Calculated properties

[HSE06] BaLaP2O8 (P-3m1) (remark: doubtful: it includes the strain energy of another functional's geometry): formation energy per atom = -2.7 eV per atom